| formula | space group | system | theory | remark | result | observed |
|---|---|---|---|---|---|---|
| rhombohedral perovskite mercury titanate | R-3c | - | DFT-PBEsol | - | mean atomic volume 11 Å^3/atom | - |
| WMoTe4 | Cm | at 3 gigapascals | GW (G0W0 from PBE) | - | calculated band gap 0.8 eV | - |
| TaReSe3Te | P3m1 | at 1.5 gigapascals | PBE+D3(BJ) | doubtful | maximum site-projected spin moment 0.308 Bohr magnetons | - |
| cadmoselite (cadmium selenide) | - | biaxial ε_∥ = -1.6%, (0001) plane | PET-MAD-S 1.6 (machine-learned potential) | without LO-TO splitting | highest-frequency Γ mode without LO–TO splitting 189 cm-1 | - |
| 6H-cadmium iodide | P-3m1 | - | HSE06@PBE | - | calculated band gap 3.0 eV | CdI2 (phase not stated): band gap 3.1 eV (bulk) |
| Cu3PS3 | R3c | - | PET-OMat-S (machine-learned potential) | - | mean atomic volume 18 Å^3/atom | - |
| TiMoN2 | P-6m2 | -1.5% (0001) biaxial strain, out-of-plane dimension fixed | TPSS | - | density of states N(E) averaged over approximately E_F ± 0.2 eV 0.499 states/eV per atom | - |
| NaLiS2 | P63/mmc | - | HSE06@PBE | - | calculated band gap 2.0 eV | - |
| Co2ZrSi2 | I4/mmm | -1% biaxial strain in the (001) plane | DFT-PBEsol | - | density of states N(E) averaged over approximately E_F ± 0.2 eV 0.469 states/eV per atom; strain energy per atom 3.276 meV atom⁻¹; mean biaxial stress (tension positive) -3.907 GPa | - |
| SnGeSi | Pm | - | HSEsol | doubtful: the step to a band edge, which was taken from another method's bands, may not hold here | calculated band gap 0.2 eV | - |
| Mn3Co3GaPb | P4mm | - | optB86b-vdW | - | density of states N(E) averaged over approximately E_F ± 0.2 eV 1.095 states/eV per atom; degree of spin polarisation around E_F -54.37 %; maximum site-projected spin moment 3.141 Bohr magnetons | - |
| CaPb2 | P63/mmc | - | DFT-PBE | - | mean atomic volume 33 Å^3/atom | - |
| CdZn4SeTe4 | R-3m | - | DFT-r2SCAN | - | lattice parameter a 4.013 Å; cell length c 50.36 Å; mass density 6.832 g/cm^3; average nearest-neighbor distance ⟨d_NN⟩ 2.828 Å | - |
| SnWO5 | Cc | - | DFT-PBEsol | - | calculated minimum direct energy gap 1.567 eV | - |
| FeIr3 | Pm-3m | - | DFT-PBE | not the ground state | mean atomic volume 14 Å^3/atom | - |
| MgZnCl4 | - | 2D slab | HSE06@PBE | - | ionization energy 9.0 eV | - |
| zinc-blende InP | F-43m | +2.4% biaxial strain in the (110) plane, other dimensions held | GW (G0W0 from PBE) | - | calculated band gap 0.5 eV | unstrained InP (zinc blende, F-43m): band gap 1.34 eV (300 K) |
| HfTlAlAs2 | P-4m2 | - | DFT-PBEsol | - | enthalpy of formation -0.2 eV per atom | - |
| CaMgSeTe | R3m | - | revPBE+D3(BJ) | - | calculated minimum direct energy gap 2.327 eV | - |
| GaB5N3P3 | P3m1 | - | DFT-PBE | doubtful: it includes the strain energy of another functional's geometry | enthalpy of formation 0.2 eV per atom | - |
| AlGa2P3 | I-4m2 | - | SevenNet-0 (machine-learned potential) | - | enthalpy of formation -0.5 eV per atom | - |
| tungsten ditelluride (WTe2) | - | 2D slab, in-plane ε_xx = ε_yy = +2% | DFT-PBEsol | without LO-TO splitting | highest-frequency Γ mode without LO–TO splitting 245 cm-1 | - |
| HfTiMo2S8 | C2/m | - | DFT-PBE | - | mean atomic volume 19 Å^3/atom | - |
| Na2CaCrF7 | Ima2 | - | PBE+U | - | maximum site-projected spin moment 2.910 Bohr magnetons | - |
| rutile (titanium dioxide) | - | biaxial ε_∥ = -1.5%, (110) plane | GW (G0W0 from PBE) | - | calculated band gap 3.3 eV | unstrained TiO2 (rutile, P42/mnm): band gap 3.0 eV (direct) |
| RbInCu2O4 | Amm2 | - | revTPSS | - | density of states N(E) averaged over approximately E_F ± 0.2 eV 0.496 states/eV per atom | - |
| Mg4SSeTe2 | Aem2 | - | r2SCAN+rVV10 | doubtful: it includes the strain energy of another functional's geometry | enthalpy of formation -1.3 eV per atom | - |
| titanium aluminide (TiAl) | P4/nmm | -1.5% [100] uniaxial strain | rSCAN | - | density of states N(E) averaged over approximately E_F ± 0.2 eV 0.885 states/eV per atom; average band velocity magnitude at E_F 2.693 10⁵ m/s; strain energy per atom 1.847 meV atom⁻¹; applied uniaxial stress (σ > 0 for tension) -2.670 GPa | - |
| WTiV2S8 | C2/m | - | DFT-PBE | - | mass density 4.439 g/cm^3; average nearest-neighbor distance ⟨d_NN⟩ 2.338 Å; lattice parameter a 11.67 Å; lattice constant b 6.520 Å; cell length c 5.802 Å; β (conventional cell) 90.37 deg | - |
| Ba2LaNbO6 | C2/m | - | DFT-PBEsol | - | lowest zone-centre optic mode frequency (negative when imaginary) 64.32 cm-1 | - |
| Ru4Ge3Pb | R3 | - | DFT-HSE06 | doubtful: the step to a band edge, which was taken from another method's bands, may not hold here | calculated minimum direct energy gap 0.455 eV | - |
| WAg | Cmmm | - | DFT-r2SCAN | doubtful | density of states N(E) averaged over approximately E_F ± 0.2 eV 0.610 states/eV per atom; average band velocity magnitude at E_F 6.091 10⁵ m/s | - |